First-principles data

Within PBE, the (111) face of L12 Ni₃Pd (4.2 Å film) is found to have a magnetic moment of 0.61 μ_B/atom.